Calculated properties

Compound  Space group  Theory  Calculated E$_{g}$ [eV]
Al$_{3}$PdTa$_{2}$  P6$_{3}$/mmc  r²SCAN+SOC  0.0